[r²SCAN0] orthorhombic barium magnesium fluoride BaMgF4 (Cmc21): ε_inf = 2.13